Simulation summary

Q: What does PBEsol give for Zr₂Nb₂In [P4/nmm]?
A: The shear modulus is 30 GPa and the Young's modulus is 84 GPa.